Calculated properties

AlN in the flat-layer P6_3/mmc-type hexagonal structure (planarity imposed), with Mg on 12.5% and Zr on 12.5% of cation sites, 0 GPa, Al36Mg6Zr6N48 quasirandom supercell, single configuration; r2SCAN meta-GGA (remark: not checked against measurements); energy relative to the wurtzite phase 126.6 meV per formula unit
gaseous FCN, name: cyanogen fluoride; CCSD(T)//ωB97X-D3(BJ) (remark: not checked against measurements); anion vertical detachment energy 2.19 eV
neutral Al atom interacting with a neutral Rh atom in vacuum, most stable electronic state found within the spin-unrestricted approach; scalar-relativistic r²SCAN; net number of unpaired spins (1.8 Å apart) 0.00; net number of unpaired spins (2 Å apart) 0.00
Nb in Im-3m, free-standing 1.83 nm thick (100) film, 11 atomic layers, 300 K, current along [011]; r2SCAN meta-GGA (remark: not checked against measurements); ballistic conductance per width 26.8 G₀/nm; ballistic conductance per cross-sectional area 1.14 ×10¹⁵ S/m²; ratio to the bulk's ballistic conductance per area 0.615; ratio to the bulk's conductivity (at the same constant relaxation time) 0.519
amorphous SiO2 with 4.1 OH per nm², reaction Mo(CO)6 → Mo(CO)5* + CO at a full inhibitor layer of 2,2,6,6-tetramethyl-3,5-heptanedione (enol) (bound by Hthd + OH* → C11H19O2* + H2O; 1.4 per nm²), less one molecule per cell,, 1.45 nm² cell; ωB97M-V//r²SCAN+rVV10 (remark: not checked against measurements; from a constrained structure, not a true saddle; one patch of a glass that a learned potential made; the slab has a lower form); transition-state energy (relative to the separated reactants) 0.62 eV; activation barrier (from the adsorbed state) 1.51 eV; shift of the transition-state energy by the inhibitor (inhibited less uninhibited surface, each at its best site) 0.40 eV
the gas-phase reaction Ta(NMe2)5 + H2 → TaH(NMe2)4 + HNMe2; PBE0-D3(BJ) (remark: not checked against measurements); activation enthalpy at 298 K (one step, from separated reactants) 80.1 kJ/mol; activation entropy at 298 K and 1 bar (one step, from separated reactants) -113 J/(mol K)
aqueous equilibrium [Au(H2O)2]⁺ + C2O4²⁻ ⇌ [Au(C2O4)(H2O)]⁻ + H2O, ligand, in any protonation state: oxalate; PBE0-D3(BJ)/SMD//B3LYP-D4 with no outer waters (remark: the same calculation in ωB97M-V/SMD missed its lab check; the method's mean absolute error on like measurements is 8.8 log units); log10 of the binding constant at 25 °C 10.8
Ag5 cluster on W(110), most stable configuration found, no reaction with the surface; DFT (PBEsol) (remark: the same calculation in r2SCAN+rVV10 missed its lab check); binding energy per atom against isolated adatoms (positive if bound) 0.14 eV; energy to detach one atom as an isolated adatom 0.22 eV; energy per atom relative to the bulk metal -0.16 eV; binding energy per atom against free atoms (positive if bound) 3.25 eV; energy to split into adsorbed clusters of 3 and 2 atoms 0.32 eV
α-phase Al2O3(0001) surface after hydroxylation, with an areal density of bridging OH of 15.3 nm⁻², reaction O-H* + Hf(NEtMe)4 → O-Hf(NEtMe)3* + HNEtMe (first ligand exchange), 1.37 nm² supercell; r²SCAN+rVV10; H-N distance at the transition state (a bond that the reaction forms) 1.20 Å; Hf-O distance at the transition state (a bond that the reaction forms) 2.17 Å; O-H distance at the transition state (a bond that the reaction breaks) 1.31 Å; Hf-N distance at the transition state (a bond that the reaction breaks) 2.26 Å; lower bound on the transition state's imaginary frequency 221 cm-1
hexagonal Ru in P63/mmc, no. 194, freestanding 2.99-nm-thick (0001)-oriented thin film, slab of 14 atomic layers, ordered O adlayer (7.9 atoms/nm²) on the top surface; r2SCAN meta-GGA (remark: this method missed its lab check on elements' work functions); work function (mean of the top and bottom faces) 5.35 eV
decomposition of adsorbed Rh(CH3)Cl2 to adsorbed RhCl2 and adsorbed CH3 on the Rh(111) surface; RPBE//rev-vdW-DF2; activation barrier from the adsorbed reactant 0.49 eV
Li/Nb co-doped zinc-blende GaN (12.5% Li and 12.5% Nb, as fractions of cation sites), 0 GPa, Ga36Li6Nb6N48 quasirandom supercell, single configuration; r²SCAN+rVV10; effective coordination number of Ga 3.9; mean bond length of Ga 1.942 Å; effective coordination number of Nb 3.9; mean bond length of Nb 1.940 Å; effective coordination number of Li 3.7; mean bond length of Li 2.035 Å
Co/Si-terminated CoSi2(110) with adsorbed CH3; rev-vdW-DF2; shortest bond from adsorbate C to surface Si 1.92 Å; C-H bond length within the adsorbate 1.10 Å
amorphous InGaZnO4 (cooled at 270 K/ps), O atom (bonded to 1 In and 3 Zn; 3.86 Å from the defect) at an O vacancy holding one H (charge +1; as H on metal; the missing O was bonded to 1 In and 3 Zn; nearest metals Zn at 1.9 Å, Zn at 1.9 Å, Zn at 2.3 Å, In at 2.4 Å and Ga at 3.6 Å); r2SCAN meta-GGA (remark: such values missed their lab check; a learned potential made the glass); quadrupole coupling C_Q of ¹⁷O 2.59 MHz; field-gradient asymmetry η 0.13
N2 adsorbed on a bare TiN(100) slab, molecularly adsorbed at 0.86 per nm²; RPBE (remark: the same calculation in r2SCAN+rVV10 missed its lab check; the program warned about an electronic state); adsorption energy (negative if bound) -0.12 eV
gas-phase dissociative ionization e⁻ + HfCp2Br → HfCp2⁺ + Br + 2 e⁻; B2GP-PLYP-D3(BJ)//ωB97X-D3(BJ) (remark: not checked against measurements); thermochemical threshold energy at 0 K 10.20 eV